LuTc3B2 in P6/mmm; a learned potential, which relaxed it where DFT didn't; volume after relaxation with a machine-learning potential only 13.35 Å³ per atom; formation energy ΔEf predicted by a machine-learned interatomic potential (MLIP) for its own relaxed structure -0.263 eV per atom; MLIP E_hull (MLIP-relaxed structure) 178 meV per atom
alumotantite (AlTaO4); DFT (r2SCAN); formation energy from the elements -3.21 eV per atom
LaBeI in P-3m1; DFT (PBE); calculated band gap Eg 0.00 eV
Hg6(PF6)Te4F3 in R-3; DFT (r2SCAN); net magnetization 0.00 μ_B/atom
Rb4InP2I in R-3m; r²SCAN+rVV10; formation energy from the elements -0.71 eV per atom
Nb2BP2O10(PO4) in P1; DFT (r2SCAN); atomic volume 13.3 Å³ per atom
NaLaCdAs2 in Cmc2_1; r²SCAN+rVV10; net magnetization 0.00 μ_B/atom
ThAl2 in P6/mmm; DFT (r2SCAN); electrical resistivity at 300 K 18.8 μΩ·cm